Computed values

Q: What does WC give for the (100) surface of AlB2PAs2 (Imm2) (7.0 Å film)?
A: The calculated smallest direct gap is 0.550 eV.

Q: What does DFT-PBEsol give for a neutral calcium-on-aluminum antisite defect (site 3 of 3) in intermetallic Ca2PtPd3Al4 (P-4m2, tetragonal) (40-atom cell)?
A: The density of states within about 0.4 eV of the Fermi level is 0.468 states/eV per atom.

Task: estimate the DFT-PBEsol result for the neutral sulfur vacancy (next to 4 Zn) in magnesium zinc sulfide MgZn2S3 (I-4m2, tetragonal) (30-atom cell, from the pure elements).
Answer: formation energy 3.82 eV

Task: estimate the BEEF-vdW result for Y3AuZn2Al2Ga (Amm2, orthorhombic).
Answer: volume 20.6 Å³ per atom

Q: What does TASK give for the (1 0 0) surface plane of TlHBr2 (I4/mcm, tetragonal) (3.7 Å film)?
A: The ionization potential is 6.82 eV.

Task: estimate the MACE-MPA-0 (machine-learned potential) result for the (1 1 1) surface plane of copper phosphide Cu2P (Fm-3m, cubic) (6.2 Å film).
Answer: surface energy 0.51 J/m²

Task: estimate the r2SCAN+rVV10 result for an oxygen substitutional on selenium (site 3 of 4) in tantalum selenide TaSe2 (P-6m2, hexagonal) (12.5% O).
Answer: density of states within about 0.4 eV of the Fermi level 0.627 states/eV per atom

Q: What does hybrid DFT (HSE06) give for the neutral aluminum vacancy (next to 8 Al, 1 Mo and 3 Ta) in intermetallic TaMoCuAl8 (Cm, monoclinic) (33-atom cell, from the pure elements) (remark: doubtful: it includes the strain energy of another functional's geometry)?
A: The formation energy is 2.45 eV.

Q: What does DFT (LDA) give for a neutral Ga-on-Cu antisite in Pt2CuGa (I4/mmm) (32-atom cell)?
A: The density of states within about 0.4 eV of the Fermi level is 0.246 states/eV per atom.

Q: What does r2SCAN+D3(BJ) give for the neutral bromine vacancy (site 1 of 3) in potassium copper bromide K2CuBr3 (Pnma, orthorhombic) (48-atom cell, from the pure elements) (remark: doubtful: it includes the strain energy of another functional's geometry)?
A: The formation energy is 4.27 eV.

Q: What does r2SCAN+SOC give for the (11-20) surface plane of barium platinum aluminum phosphide Ba2Pt6AlP (R-3m, rhombohedral) (13.1 Å film)?
A: The work function is 4.28 eV.

Q: What does BEEF-vdW give for a freestanding sheet of H4NI (P4/nmm, tetragonal) (2 layers)?
A: The cleavage energy is 0.25 J/m².

Task: estimate the TASK result for the (0 0 1) surface plane of Li4SeO5 (C2/c, monoclinic) (7.8 Å film).
Answer: ionization potential 5.57 eV

Task: estimate the hybrid DFT (HSE06) result for the (0 1 0) surface plane of thallium copper zirconium sulfide Tl2Cu2ZrS4 (C2/m, monoclinic) (3.7 Å film).
Answer: electron affinity 4.03 eV

Task: estimate the DFT (LDA) result for the (1 0 0) surface plane of rubidium calcium fluoride RbCaF3 (P4/mbm, tetragonal) (12.5 Å film).
Answer: surface energy 0.71 J/m²

Q: What does DFT (r2SCAN) give for Ge substituting for Si in TiIrCoSi (F-43m) (1 in 8) (remark: not the ground state)?
A: The lattice constant a is 5.944 Å, the mean distance from the doped site to its 8 nearest neighbours is 2.611 Å and the change in volume per atom is 0.561 %.

Q: What does DFT-PBEsol give for a thallium substitutional on gallium in magnesium gallium tin arsenide MgGa2SnAs4 (I-42m, tetragonal) (1 in 8)?
A: The calculated gap between filled and empty levels is 0.193 eV.

Q: What does DFT (r2SCAN) give for a neutral sulfur interstitial in Zn7S6Se (Cm, monoclinic) (28-atom cell)?
A: The largest shift of a host atom is 1.076 Å.

Task: estimate the DFT-PBEsol result for a silicon substitutional on oxygen in pyrite-type RuO2 (12.5% Si).
Answer: density of states within about 0.4 eV of the Fermi level 0.773 states/eV per atom

Task: estimate the HISS result for the (010) surface of La3Co2Ge4 (C2/m) (8.3 Å film) (remark: doubtful: it includes the strain energy of another functional's geometry).
Answer: surface energy 1.39 J/m²

Q: What does MACE-MPA-0 (machine-learned potential) give for the neutral scandium vacancy in intermetallic Sc2Fe3Ir (R-3m, rhombohedral) (24-atom cell, from the pure elements)?
A: The formation energy is 3.19 eV.

Q: What does DFT (LDA) give for SrNiAl2 (R3m)?
A: The density of states within about 0.4 eV of the Fermi level is 0.584 states/eV per atom.

Task: estimate the PET-OMAD-S (machine-learned potential) result for an indium substitutional on cadmium (next to 2 Se and 2 Te) in MgCd2SeTe2 (Imm2, orthorhombic) (1 in 10).
Answer: substitution energy 0.45 eV

Task: estimate the DFT-PBEsol result for the (1 1 0) surface plane of intermetallic LaSc5Rh4 (P4/mmm, tetragonal) (9.1 Å film).
Answer: work function 3.73 eV

Task: estimate the r2SCAN+D3(BJ) result for LaHCl2 (R3m, rhombohedral).
Answer: volume 22.7 Å³ per atom

Task: estimate the DFT-PBEsol result for intermetallic MnFe2Ni (P-6m2, hexagonal) (remark: doubtful).
Answer: elastic constant C12 191.4 GPa, elastic constant C13 125.9 GPa, elastic constant C33 469.4 GPa, elastic constant C44 122.3 GPa, largest spin moment on one atom 0.749 μB and Poisson's ratio (Hill average) 0.267

Q: What does DFT (r2SCAN) give for a tantalum substitutional on tin in tin titanium oxide Sn2TiO4 (P42/mbc, tetragonal) (1 in 8) (remark: doubtful: a missing or small moment may come from starting with too little spin, or none)?
A: The substitution energy is 0.68 eV.

Q: What does DFT (r2SCAN) give for Bi substituting for Cu in CuZnO2 (P3m1) (25% Bi)?
A: The density of states within about 0.4 eV of the Fermi level is 0.508 states/eV per atom.

Q: What does SCAN+rVV10 give for a neutral palladium-on-tellurium antisite defect (site 3 of 3) in palladium tantalum telluride PdTa2Te6 (C2/m, monoclinic) (27-atom cell)?
A: The density of states within about 0.4 eV of the Fermi level is 0.330 states/eV per atom.

Q: What does DFT (r2SCAN) give for KRbCl4F2 (P4/mmm)?
A: The volume is 25.7 Å³ per atom.

Task: estimate the DD-r2SCANH result for a sulfur substitutional on chlorine in NbSe2ICl (P-1, triclinic) (1 in 6).
Answer: calculated widest gap near the Fermi level 1.515 eV, calculated gap between filled and empty levels 1.515 eV, net spin moment of the cell 1 μB and largest spin moment on one atom 0.613 μB

Task: estimate the DFT (r2SCAN) result for the (1 0 0) surface plane of iron silicide Fe7Si (I4/mmm, tetragonal) (7.9 Å film).
Answer: density of states within about 0.2 eV of the Fermi level 0.625 states/eV per atom, spin polarisation near the Fermi level -43.75 % and largest spin moment on one atom 2.798 μB